Calculations on hexagonal Zr₅CuBi₃ [P6₃/mcm] with r²SCAN yield a ρ of 9.66 g cm⁻³, an E_hull (compound itself excluded from the hull) of -68 meV/atom, an E_coh of 4.84 eV/atom and a DOS at the Fermi level of 0.50 per eV per atom. Calculations on monoclinic LiAl(CN₂)₂ [C2/c] with r²SCAN yield a high-frequency relative permittivity of 3.46, a minimum optical phonon frequency at q = 0 of 205 cm^-1 and a maximum zone-center phonon frequency with LO-TO splitting of 2315 cm^-1. With r2SCAN+U, we obtain for tetragonal MgVO₂ [P4/mmm] a ρ of 4.56 g cm⁻³ and an E_hull (compound itself excluded from the hull) of 19 meV/atom. Calculations on tetragonal dihafnium silicide [I4/mcm] with r²SCAN yield a lowest Drude plasma frequency in any crystal direction of 2.79 eV, a maximum plasma frequency over all directions of 4.64 eV, a root-mean-square Fermi speed ⟨v_F²⟩^(1/2) of 4.73 10⁵ m/s, a ρλ product of 20.7 10⁻¹⁶ Ω m², a minimum ρλ over the transport axes of 12.3 10⁻¹⁶ Ω m² and a resistivity × electron MFP, worst axis of 31.5 10⁻¹⁶ Ω m².